First-principles data

formula; space group; system; theory; remark; result
Sr3HfAl2O9; P-3m1; neutral Sr vacancy (site 2 of 2), 45-atom cell, from the pure elements; DFT-LDA; doubtful: it includes the strain energy of another functional's geometry; defect formation energy 9.68 eV
ScTeI; -; substitutional sulfur impurity at the tellurium site (STe) in a sheet, on 1 of 12 sublattice sites; hybrid DFT (HSE06); doubtful; VBM depth below vacuum 5.76 eV